With B3LYP-D4/C-PCM with 12 explicit outer waters, we obtain for [Fe(H2P2O7)(H2O)4]⁺(aq) (octahedral, sextet, ligand bound by 2 phosphoryl O, protonated at phosphoryl O ×2; ligand, in any protonation state: pyrophosphate) an average Fe–O(phosphoryl) bond length of 2.021 Å, a mean Fe–O(H2O) bond length of 2.041 Å, a no. of H-bonds donated to outer H₂O of 8 and a number of hydrogen bonds accepted from outer-sphere water molecules of 3.